Computed values

| compound | space group | case | method | remark | result |
|---|---|---|---|---|---|
| AlN (aluminum nitride) | - | Na_Al, spin magnetic moments of 3 and 2 μB in charge states +1 and 0, respectively | r2SCAN + one-dimensional multiphonon theory with HSE06 coupling | the spin is unsure; from an extrapolated curve; depends on where the coupling is taken; such values missed their lab check badly, and real capture can be far faster | hole capture cross section by direct multiphonon emission at 300 K for the defect in charge state 0 1.6e-15 cm² |
| alpha-alumina | - | Be_Al, spin magnetic moments of 2 and 1 μB in charge states +1 and 0, respectively | r2SCAN + one-dimensional multiphonon theory with HSE06 coupling | from an extrapolated curve; such values missed their lab check badly, and real capture can be far faster | hole capture cross section by direct multiphonon emission at 300 K for the defect in charge state 0 2.7e-16 cm² |
| β-Ga2O3 | C2/m | Au on Ga's site, on the Ga site with 6 O neighbours at a mean 2.00 Å, net spin 1 μB at charge +1 and 0 μB at charge 0 | HISS + one-dimensional multiphonon theory with HSE06 coupling | the host also self-traps holes; depends on where the coupling is taken; such values missed their lab check badly, and real capture can be far faster | hole capture cross section by direct multiphonon emission at 300 K for the defect in charge state 0 9.8e-19 cm² |
| zinc-blende GaP | F-43m | Ir on Ga's site, net spin 0 μB at charge +2 and 1 μB at charge +1 | HSE06 + one-dimensional multiphonon theory | such values missed their lab check badly, and real capture can be far faster | hole capture cross section by direct multiphonon emission at 300 K for the defect in charge state +1 1.2e-15 cm²; hole capture cross section by direct multiphonon emission at 150 K for the defect in charge state +1 6.3e-16 cm²; hole capture cross section by direct multiphonon emission at 450 K for the defect in charge state +1 1.4e-15 cm²; Cp (300 K, direct multiphonon capture, defect charge q = +1 before capture) 1.7e-08 cm³/s; activation energy of the hole capture cross section near 300 K for charge state +1 0.02 eV |
| cubic indium oxide | - | Mg_In–v_In complex, In sites with 6 O ligands, mean bond length 2.18 Å, and 6 O ligands, mean bond length 2.19 Å, net spin moment 3 μB when the charge is +1 and 2 μB when it is 0 | DD-r2SCAN + one-dimensional multiphonon theory with HSE06 coupling | the same atoms are lower as another defect; the carrier changes its orbital on the way; from an extrapolated curve; other routes probably dominate; such values missed their lab check badly, and real capture can be far faster | direct NMP electron capture cross section, 300 K, charge state +1 1.9e-17 cm² |
| rhombohedral perovskite lanthanum aluminate | - | Mg_Al, spin magnetic moments of 1 and 0 μB in charge states 0 and -1, respectively | HSE06 + one-dimensional multiphonon theory | from an extrapolated curve; other routes probably dominate; such values missed their lab check badly, and real capture can be far faster | hole capture cross section by direct multiphonon emission at 300 K for the defect in charge state -1 5.8e-16 cm²; hole capture cross section by direct multiphonon emission at 150 K for the defect in charge state -1 4.4e-16 cm²; hole capture cross section by direct multiphonon emission at 450 K for the defect in charge state -1 7.1e-16 cm²; Cp (300 K, direct multiphonon capture, defect charge q = -1 before capture) 4.2e-09 cm³/s; activation energy of the hole capture cross section near 300 K for charge state -1 0.02 eV |
| InGaZnO4 | P2/m | Ga on Zn's site next to Zn on Ga's site, with its cations ordered, net spin 1 μB at charge +1 and 0 μB at charge 0, in a metastable form at charge +1 | HISS + one-dimensional multiphonon theory with HSE06 coupling | other routes probably dominate; such values missed their lab check badly, and real capture can be far faster | direct NMP electron capture cross section, 300 K, charge state +1 1.8e-24 cm² |
| monoclinic zirconia | - | As_O, O site type: 3 × Zr at mean 2.09 Å, spin polarization 0 μB at q = +7 and 1 μB at q = +6 | HSE06 + one-dimensional multiphonon theory | it has rearranged away from the named sites; one charge is never the lowest (negative U); an unsure charge correction; the carrier changes its orbital on the way; one vibration describes it poorly; from an extrapolated curve; near or past the s-wave limit, so it only shows fast capture; depends on where the coupling is taken; such values missed their lab check badly, and real capture can be far faster | direct NMP electron capture cross section, 300 K, charge state +7 6.9e-14 cm²; direct NMP electron capture cross section, 150 K, charge state +7 7.8e-14 cm²; direct NMP electron capture cross section, 450 K, charge state +7 7.6e-14 cm²; electron capture coefficient Cn at 300 K by direct multiphonon capture, initial charge state +7 4.6e-07 cm³/s; local Arrhenius activation energy of the electron-capture cross-section σn at about 300 K, trap charge +7 before capture 0.00 eV |
| CuAu-I ordered In0.5Ga0.5As | P-4m2 | Pd_Ga, spin magnetic moments of 0 and 1 μB in charge states +1 and 0, respectively | r2SCAN + one-dimensional multiphonon theory with HSE06 coupling | such values missed their lab check badly, and real capture can be far faster | hole capture cross section by direct multiphonon emission at 300 K for the defect in charge state 0 2e-14 cm² |
| α-quartz silica | P3221 | F_O–Mg_Si complex, spin magnetic moments of 0 and 1 μB in charge states +1 and 0, respectively | HISS + one-dimensional multiphonon theory with HSE06 coupling | it has rearranged away from the named sites; a lower electronic state was found; one vibration describes it poorly; from an extrapolated curve; other routes probably dominate; such values missed their lab check badly, and real capture can be far faster | direct NMP electron capture cross section, 300 K, charge state +1 1.1e-14 cm² |
| c-BN | - | substitutional Zn impurity at the B site, total magnetic moment 2 μB for q = +1 and 1 μB for q = 0 | r2SCAN + one-dimensional multiphonon theory with HSE06 coupling | one charge would lose its carrier to a band; the carrier changes its orbital on the way; depends on the cell's size; such values missed their lab check badly, and real capture can be far faster | hole capture cross section by direct multiphonon emission at 300 K for the defect in charge state 0 1.4e-15 cm² |
| β-silicon nitride | - | Ti_Si–H_i complex, overall spin moment 1 μB when the defect charge is 0, 0 μB when it is -1, metastable arrangement when it is 0 | DD-r2SCAN + one-dimensional multiphonon theory with HSE06 coupling | a lower electronic state was found; one vibration describes it poorly; near or past the s-wave limit, so it only shows fast capture; such values missed their lab check badly, and real capture can be far faster | direct NMP electron capture cross section, 300 K, charge state 0 4.6e-14 cm² |